| Crystal | Space group | System | Method | Remark | Result |
|---|---|---|---|---|---|
| Mg2AuSn | P4/mmm, #123 | (110)-oriented surface, 9.2 Å film | DFT (PBEsol) | - | surface energy per unit area 0.76 J/m² |
| anti-ReO3 Cu3N | - | fluorine dopant on a nitrogen site (F_{N}), 1 in 8 | r2SCAN meta-GGA | - | lattice parameter a 3.760 Å; average distance from the dopant site to its 6 nearest neighbors 2.526 Å; volumetric strain based on volume per atom -2.250 % |
| Rb2NaMnO4 | P2_1/m, #11 | - | r2SCAN+rVV10 | - | calculated largest spacing between adjacent energy levels near the Fermi level 1.944 eV; calculated E_gap (HOMO-LUMO) 1.944 eV |
| Sc8S | P-62m | - | DFT (PBEsol) | - | electronic density of states near the Fermi level (within about 0.4 eV) 1.208 states/eV per atom |
| Zr2TiNb3N6 | P3m1 | - | HSE06 hybrid DFT | - | electronic density of states near the Fermi level (within about 0.4 eV) 0.272 states/eV per atom |
| chalcopyrite CuInTe2 | - | strontium dopant on an indium site (Sr_{In}), 1 in 8 | vdW-DF-C09 | doubtful: it includes the strain energy of another functional's geometry | substitution energy E_sub -1.52 eV |
| Ag12Zn3Ga | P4/mmm | neutral Ag vacancy (site 4 of 5), 32-atom cell | DFT-LDA | - | electronic density of states near the Fermi level (within about 0.4 eV) 0.281 states/eV per atom |
| CoPtNi6 | P4/mmm, #123 | neutral platinum-on-nickel antisite (Pt_{Ni}) (next to 4 Co and 8 Ni), 32-atom cell | DFT (PBEsol) | - | avg. 1NN radial relaxation around the defect (+ outward, − inward) 0.051 Å; largest host-atom relaxation distance 0.056 Å |